According to scalar-relativistic LDA, an isolated pair of neutral He and Hf atoms (lowest electronic state found, classical scattering by the repulsive part of the potential, by centre-of-mass energy) (remark: not checked against measurements) has a transport cross-section σtr at E = 100 eV of 1.71 Å², a transport cross-section σtr at E = 300 eV of 0.885 Å², a transport cross-section σtr at E = 1000 eV of 0.381 Å² and a transport cross-section σtr at E = 3000 eV of 0.154 Å².

According to scalar-relativistic MP2, an isolated F⁰–Te⁰ atom pair (lowest electronic state found, head-on collision, vs. center-of-mass energy) (remark: not checked against measurements) has a minimum approach distance at an energy of 1000 eV of 0.4874 angstrom and a minimum approach distance at an energy of 3000 eV of 0.3195 angstrom.

At the r2SCAN on HSE06 geometries level, the N-P pair (NO–PSi) in alpha-quartz SiO2 (charge +1, spin 1/2, about C1 symmetry, nucleus: N with 1 P at 1.62 Å and 1 Si at 1.75 Å, part of the defect and with the most spin) shows a spin density integrated over the atom's Voronoi cell of 0.822 electrons.

According to DFT-r2SCAN, 4H-SiC (P63mc) with Ge on 1.56% of the C sites (7.6×10²⁰ cm⁻³) (periodic array of neutral dopants, site beside 4 Si (quasi-cubic), at the undoped r2SCAN lattice, site symmetry 3m, no spin-orbit coupling) (remark: not checked against measurements; another form is close in energy, and other methods may prefer it) has an energy shift on doping of the lowest component of the split conduction band minimum of -0.021 eV, a spectral weight of the lowest CBM-derived level of 81 %, a doping-induced shift of the second-lowest level of the split conduction band edge of 0.087 eV, a spectral weight carried by the second-lowest level arising from the conduction-band-edge splitting of 10 %, a doping-induced shift of the third-lowest sublevel of the split conduction band edge of 0.200 eV and a spectral weight of the third-lowest level into which the conduction band edge splits of 8 %.

At the LAK on r2SCAN geometries level, a Zn atom (bonded to 5 O at 1.98 to 2.30 Å) in a-Ga-Zn-O (cation ratio Ga:Zn = 1:2) (no defects, quench #1) (remark: such values missed their lab check; a learned potential made the glass; the sign means little, as η is near 1) shows a zinc-67 quadrupolar coupling C_Q of -14.9 MHz.

According to r2SCAN + T-matrix and Boltzmann transport, a Nb-on-Si substitution (NbSi) in 3C-SiC (net charge +1 per defect, number density 1 x 10^20/cm^3, scattering by free charge carriers excluded) (remark: this method missed its lab check on dopants that give free carriers; the defect's scattering is probably a little low) has an average rate of phonon scattering by defects at 2 THz of 0.68 ns⁻¹, an average rate of phonon scattering by defects at 3 THz of 5.4 ns⁻¹, an average rate of phonon scattering by defects at 4 THz of 43 ns⁻¹, an average rate of phonon scattering by defects at 6 THz of 290 ns⁻¹, an average rate of phonon scattering by defects at 8 THz of 100 ns⁻¹ and an average rate of phonon scattering by defects at 12 THz of 67 ns⁻¹.

According to DFT-r2SCAN, Si at the Σ3 (112)[1-10] symmetric tilt grain boundary in bcc Mo (one solute atom per 0.73 nm²) (remark: this method missed its lab check) has a solute binding energy at the most stable site relative to a substitutional site in bulk Mo, negative if bound of -0.19 eV.

At the PBEsol at r2SCAN's lattice level, the N-O pair (N_Si–O_i) in Si (q = 0, point group C1) shows an O–Si separation averaged over 2 neighbours of the defect's oxygen atom (64-site supercell, single-k-point sampling) of 1.642 angstrom and a N–Si separation averaged over 3 neighbours of the defect's nitrogen atom (64-site supercell, single-k-point sampling) of 1.827 angstrom.

According to rev-vdW-DF2, a 6-atom Au cluster on the hydroxylated α-Al2O3(0001) surface (bridging OH density 15.3 nm⁻²) (putative global minimum, unreacted with the surface) (remark: the same calculation in r2SCAN+rVV10 missed its lab check; a larger cell may hold a lower, longer shape; the flat form isn't level) has an island binding energy per atom with respect to well-separated adatoms (> 0 if bound) of 1.39 eV, a reaction energy for cluster(N) → cluster(N−1) + isolated adatom, all adsorbed of 2.13 eV, a formation energy per atom relative to the bulk metal of 1.17 eV, an Eb/n relative to isolated gas-phase atoms (positive = bound) of 2.20 eV, a ΔE of fission into supported clusters of size 4 and 2 of 0.93 eV and a ΔE of fission into supported clusters of size 3 and 3 of 2.46 eV.

According to PBE0-D3(BJ), gaseous SiCl3(OtBu) has a shortest Si-Cl bond in the coordination sphere of the central atom of 2.025 angstrom, a d_max(Si-Cl), center to ligand of 2.039 angstrom, a d(Si-O), centre to ligand of 1.596 angstrom, a partial charge on the central Si from IAO population analysis of 1.31 e and a Bader charge of the central Si atom of 3.06 e.

At the DFT-r2SCAN level, substitutional Si on the As site at the As-core vacancy-type Frank partial in cubic GaAs in F-43m (partial with b = 1/3⟨111⟩ bounding a (111) stacking fault, ξ ∥ ⟨110⟩, lowest-energy core of those found, 1 defect per 16.0 Å of line length) (remark: this method missed its lab check in Si; includes the potential of a charged line, which depends on the cell) shows a binding energy to the dislocation in charge state -1 (positive = attractive) of 0.55 eV.

At the DFT-HSE06 level, LaTiGe3 in P63/mmc (r2SCAN structure) shows a ρ₀λ product along a (constant mean free path approximation) of 31.5 ×10⁻¹⁶ Ω m², a (ρ₀λ)_c, constant mean free path of 29.8 ×10⁻¹⁶ Ω m² and a ρ·λ (constant-MFP model, with ρ taken as 3/Tr σ) of 30.9 ×10⁻¹⁶ Ω m².

At the DD-RSH-CAM + a hydrogenic model with r2SCAN's band mass level, a N interstitial defect (N_i) in Ge (remark: an unsure finite-size correction; a lower state may be missing; spin-orbit coupling matters here, and is left out; this method missed its lab check) shows an acceptor ionization energy (0/-) of 0.01 eV and a transition level ε(0/-) measured down from the CBM of 0.70 eV.

According to ωB97M-V/C-PCM//B3LYP-D4, the aqueous cleavage of the Si-O bond of Si(OSiH3)2(OH)-OH (a cluster model of SiO2) by F⁻ (3 further explicit waters, etchant at 1 mol/L, an alternative to the lowest path found, associative path) (remark: this method missed its lab check) has a Gibbs energy of activation at 25 °C taken as the largest increase from the reactants or any preceding minimum of 81.7 kJ/mol.

According to DFT-r2SCAN, an adsorbed Si atom on the Si termination of C54 TiSi2(111) (ideal cut, with a the shortest axis and c the longest) (remark: not checked against measurements; another, rearranged cut of this plane is lower) has an effective formation energy E_f,eff at T = 300 °C, referenced to the stoichiometric bulk of 0.35 eV.

At the PBE0-D3(BJ)//ωB97X-D3(BJ) level, the dissociation of gaseous B2Cl4 into two BCl2 fragments (parent molecule: diboron tetrachloride) (remark: not checked against measurements) shows a bond dissociation energy at 0 K of 4.17 eV.

According to r2SCAN+rVV10, one HF molecule in non-crystalline sp² BN (saddle point at a single cell's diffusion bottleneck, whose center is 1.84 Å from the closest atom of the guest-free glass, closest contact d(H–N) = 1.88 Å) (remark: the glass is a bond-switching model; for the intact gas, which may also react with the glass; the gas reacts beyond the saddle) has an ω_harm of the guest (highest mode, fixed host) of 3260 cm^-1, a 2nd highest harmonic vibrational wavenumber of the guest in the rigid glass of 910 cm^-1, a 3rd highest harmonic vibrational wavenumber of the guest in the rigid glass of 490 cm^-1, a harmonic vibrational frequency of the guest's 4th highest mode with the glass atoms frozen of 310 cm^-1 and a harmonic vibrational frequency of the guest's 5th highest mode with the glass atoms frozen of 140 cm^-1.

At the r2SCAN ΔSCF on HSE06+D3(BJ) geometries level, an O atom (bonded to 3 Al at 1.72 to 1.82 Å; 2.4 Å from the defect's centre; 2.6 Å into the amorphous Al2O3 from the interface) at an O dangling bond (backed by one Al) (charge -1; 1.3 Å into the amorphous Al2O3 from the interface) in a stack of a-Al2O3/1L-MoS2 heterostructure (remark: atoms' shifts narrowly missed their lab check; one small model of the interface) shows an O 1s core-level shift relative to the same atom in the defect-free structure of -1.66 eV.

According to r2SCAN with semicore states, an O atom (bonded to 1 In, 2 Ga and 1 Zn at 1.88 to 2.45 Å) in a-InGaZnO4 obtained at a quenching rate of 3 K ps⁻¹ (no defects, quench #1) (remark: such values missed their lab check; a learned potential made the glass) has a C_Q(¹⁷O) of -5.10 MHz.

At the transition-state theory on rev-vdW-DF2//r2SCAN+rVV10 (no better than guessing on published processes) level, the initial uptake of tetrakis(dimethylamido)hafnium after the inhibitor N,N-dimethylaniline (100 Pa; a full layer wherever it stays) on bare W(110) versus amorphous HfO2 with 6.7 OH per nm² (precursor at 10 Pa) (remark: this method missed its lab check on sticking probabilities; first steps on ideal surfaces, not a film's selectivity; one patch of a glass that a learned potential made; this approach missed its lab check on selectivity; uptake on W(110) is rough) shows a log10 of the uptake rate ratio of W(110) to HfO2 at 150 °C of -18.1, a log10 of the uptake rate ratio of W(110) to HfO2 at 250 °C of -16.7 and a log10 of the uptake rate ratio of W(110) to HfO2 at 350 °C of -15.5.

According to r2SCAN ΔSCF, an O atom (neighbours In at 2.16 Å (which has 5 O), In at 2.18 Å (5 O), In at 2.29 Å (6 O), In at 2.32 Å (7 O)) in amorphous phase of In-Ga-Zn-O with 10:1:1 cation stoichiometry (no defects, quench #2) (remark: not checked against measurements; a learned potential made the glass) has an O 1s core-level shift (CLS) from the mean O binding energy in the pristine film of 0.37 eV.

According to transition-state theory on rev-vdW-DF2//r2SCAN+rVV10, Si2H6 adsorbed on non-crystalline Si3N4 with 4.3 surface NH2 and 4.3 surface NH per square nanometer (in-plane cell area 1.16 nm²) (remark: not checked against measurements; one patch of a glass that a learned potential made; the slab has a lower form) has an Arrhenius activation energy of molecular desorption at 250 °C of 0.34 eV, a base-10 logarithm of the rate constant for desorption of the intact molecule in s⁻¹ at 150 °C of 11.8, a base-10 logarithm of the rate constant for desorption of the intact molecule in s⁻¹ at 250 °C of 12.6 and a base-10 logarithm of the rate constant for desorption of the intact molecule in s⁻¹ at 350 °C of 13.1.

At the PBE0-D3(BJ)/SMD//B3LYP-D4 level, the aqueous cleavage of the Si-O bond of Si(OH)-O at a corner of the prism Si6O9, on the edge between its two triangles, whose other corners bear H (a cluster model of SiO2) by water (associative route in pure H₂O, 3 explicit waters in addition to the reactants) (remark: this method missed its lab check; in ωB97M-V/SMD it lies below a neighboring minimum, so is no barrier from that side) shows a ΔG(separated reactants → TS2) at 25 °C with 2 H transfers in TS2 of 69.0 kJ/mol.

According to harmonic transition-state theory on r2SCAN+rVV10//rev-vdW-DF2, the reaction Ta(N(CH3)2)3(NH2)* → Ta(N(CH3)2)3(NH)* + H* on N-terminated ε-TaN(10-11) (remark: the same calculation in rev-vdW-DF2 missed its lab check on barriers) has a log10 k_fwd (s⁻¹) at 200 °C of 5.6, a log10 k_fwd (s⁻¹) at 300 °C of 7.0, a log10 k_fwd (s⁻¹) at 400 °C of 7.9 and a log10(k_rev/s⁻¹) at 300 °C, per site at unit coverages of -6.7.

According to DFT-PBEsol, wurtzite AlN doped with 8.33% Sc on the cation sites ((0001) layer biaxially strained by +3%, one Al44Sc4N48 quasirandom cell, no configurational averaging) (remark: not checked against measurements) has an a-axis lattice constant of 3.245 angstrom and a unit-cell edge c of 4.863 angstrom.

At the transition-state theory with Eckart tunneling on PBE0-D3(BJ)//ωB97X-D3(BJ) level, the gas-phase reaction CH3C(O)OH + Si(NH2)4 → NH3 + Si(NH2)3(OC(O)(CH3)) (second reactant: a molecular model of an amino group; surface modeled: silicon nitride) (remark: not checked against measurements; overstated, as the saddle lies below the reactants) shows a log10 of the high-pressure-limit rate constant (cm³ molecule⁻¹ s⁻¹) at 100 °C of -11.8, a log10 of the high-pressure-limit rate constant (cm³ molecule⁻¹ s⁻¹) at 200 °C of -12.5, a log10 of the high-pressure-limit rate constant (cm³ molecule⁻¹ s⁻¹) at 300 °C of -12.9 and a log10 of the high-pressure-limit rate constant (cm³ molecule⁻¹ s⁻¹) at 400 °C of -13.2.

At the HSE06 on r2SCAN geometries level, an In atom (neighbours O at 2.07, 2.09, 2.10 and 2.18 Å; nearest metal Zn at 3.00 Å; 2.02 Å from the defect) at an O vacancy (charge +1; the missing O was bonded to 1 In, 1 Ga and 1 Zn; nearest metals Ga at 1.6 Å, In at 2.0 Å, Zn at 2.4 Å, Zn at 3.2 Å and Zn at 3.3 Å) in amorphous phase of In-Ga-Zn-O with 1:1:2 cation stoichiometry (remark: not checked against measurements; a learned potential made the glass; this method's Ga and In couplings were 30 to 70% too small in two measured radicals; the isotropic part lacks core polarization; this form is never the stable one in HSE06) shows an a_iso(¹¹⁵In) of 684 MHz, a smallest-magnitude eigenvalue of the In-115 hyperfine matrix of 651 MHz, a ¹¹⁵In hyperfine coupling tensor principal component (intermediate in magnitude) of 656 MHz and a largest-magnitude principal value of the ¹¹⁵In hyperfine tensor of 745 MHz.

According to LAK on r2SCAN geometries, a Ga atom (bonded to 5 O; 3.11 Å from the defect) at an O vacancy (charge +2; the missing O was bonded to 3 In; nearest metals In at 2.1 Å, In at 2.4 Å, In at 2.5 Å, Ga at 3.1 Å and Zn at 3.5 Å) in amorphous In-Ga-Zn oxide (In:Ga:Zn = 5:1:3) (remark: such values missed their lab check; a learned potential made the glass) has a ⁷¹Ga NMR quadrupolar coupling parameter C_Q of -11.3 MHz.

According to r2SCAN+rVV10, the etch step CCl4(g) → CCl3 (near the surface, with no covalent bond to it) + Cl (on 1 Hf), where the CCl3 is held as a cation (CCl4 breaking its C-Cl bond) on HfO2(-111) (monoclinic phase, bare surface) (1.31 nm² slab cell) (remark: the saddle may be that of another motion) has a change in zero-point energy from the adsorbed state to the transition state of -0.01 eV and a zero-point contribution to the energy of the transition state above the separated reactants of 0.02 eV.

According to RPBE//rev-vdW-DF2, the reaction CH2CHC* → CHCHC* + H* on Al-terminated γ-TiAl(110) (remark: not checked against measurements) has a reaction energy E_rxn, non-interacting separate adsorbates of -0.03 eV.

At the RPBE//r2SCAN+rVV10 level, the reaction Al* + F* + SiCl4(g) → AlCl* + SiFCl3(g) at a top Al atom (originally bonded to 5 F) on α-AlF3, (11-20) surface (1.39 nm² slab cell) (remark: not checked against measurements) shows a reaction energy of the ligand's uptake of -0.09 eV.

At the harmonic transition-state theory on RPBE//rev-vdW-DF2 level, the surface reaction CH2CHCH* → CHCHCH* + H* on the Si-terminated IrSi(011) surface (axes b < a < c) shows a log10 k_fwd (s⁻¹) at 200 °C of 7.0, a log10 k_fwd (s⁻¹) at 300 °C of 8.1, a log10 k_fwd (s⁻¹) at 400 °C of 8.9 and a log10(k_rev/s⁻¹) at 300 °C, per site at unit coverages of 8.6.